DFT results

compound, functional, ε′(633 nm), Im(ε) at 633 nm
TiP-type ZrP, DFT-r2SCAN, -2.7, 20